Computed values

Calculations on gaseous cod (name: 1,5-cyclooctadiene) with G0W0@ωB97X-D3(BJ)//ωB97X-D3(BJ) (remark: not checked against measurements) yield a binding energy of occupied level 15 (counted from the highest, with levels of like energy grouped) of 21.7 eV, a binding energy of occupied level 16 (counted from the highest, with levels of like energy grouped) of 22.2 eV, a binding energy of occupied level 17 (counted from the highest, with levels of like energy grouped) of 24.4 eV and a binding energy of occupied level 18 (counted from the highest, with levels of like energy grouped) of 25.9 eV.

With G0W0@ωB97X-D3(BJ)//ωB97X-D3(BJ), we obtain for gaseous AsMe2(NEt2) (name: (diethylamino)dimethylarsine) (remark: not checked against measurements) a binding energy of occupied level 15 (counted from the highest, with levels of like energy grouped) of 20.8 eV, a binding energy of occupied level 16 (counted from the highest, with levels of like energy grouped) of 22.1 eV, a binding energy of occupied level 17 (counted from the highest, with levels of like energy grouped) of 22.7 eV, a binding energy of occupied level 18 (counted from the highest, with levels of like energy grouped) of 23.4 eV, a binding energy of occupied level 19 (counted from the highest, with levels of like energy grouped) of 24.2 eV and a binding energy of occupied level 20 (counted from the highest, with levels of like energy grouped) of 27.5 eV.

Calculations on gaseous SeCl(NHtBu) (name: (tert-butylamido)chloroselenium) with G0W0@ωB97X-D3(BJ)//ωB97X-D3(BJ) (remark: not checked against measurements) yield a binding energy of occupied level 15 (counted from the highest, with levels of like energy grouped) of 21.1 eV, a binding energy of occupied level 16 (counted from the highest, with levels of like energy grouped) of 22.7 eV, a binding energy of occupied level 17 (counted from the highest, with levels of like energy grouped) of 24.7 eV, a binding energy of occupied level 18 (counted from the highest, with levels of like energy grouped) of 25.4 eV and a binding energy of occupied level 19 (counted from the highest, with levels of like energy grouped) of 28.6 eV.

Calculations on gaseous S(OH)(OiPr) (name: hydroxo(isopropoxo)sulfur) with G0W0@ωB97X-D3(BJ)//ωB97X-D3(BJ) (remark: not checked against measurements) yield a binding energy of occupied level 15 (counted from the highest, with levels of like energy grouped) of 22.1 eV, a binding energy of occupied level 16 (counted from the highest, with levels of like energy grouped) of 22.8 eV, a binding energy of occupied level 17 (counted from the highest, with levels of like energy grouped) of 25.3 eV, a binding energy of occupied level 18 (counted from the highest, with levels of like energy grouped) of 31.7 eV and a binding energy of occupied level 19 (counted from the highest, with levels of like energy grouped) of 32.9 eV.